Simulation summary

hydroxylated α-cristobalite SiO₂(101) surface with a single-silanol density of 4.9 OH/nm², etch step (*CH2)(*O)2SiF + CH3F(g) → (*O)2SiF2 + *CH2(CH3) (CH3F breaking the Si-C back bond; CH2 in place of one of the site's O neighbours), A = 1.63 nm² per surface cell by r2SCAN+rVV10 -> q_Bader(Si, reacting atom) at the TS 3.29 e, q_Bader(F, reacting atom) at the TS -0.77 e